Within DD-RSH-CAM, Re_W in WO3 (tungsten trioxide) (P21/c) is found to have a nearest-neighbor Re-O distance (charge state +1) of 1.69 Å, a displacement of Re from the lattice site in charge state +1 of 0.05 Å, a nearest-neighbor Re-O distance (charge state 0) of 1.68 Å, a displacement of Re from the lattice site in charge state 0 of 0.07 Å, a nearest-neighbor Re-O distance (charge state -1) of 1.68 Å and a displacement of Re from the lattice site in charge state -1 of 0.12 Å.

Within r²SCAN, Re on Zr's site in HfZrO4 (P21) (an ordered alloy) is found to have a nearest-neighbor Re-O distance (charge state -5) of 2.05 Å and a displacement of Re from the lattice site in charge state -5 of 0.95 Å.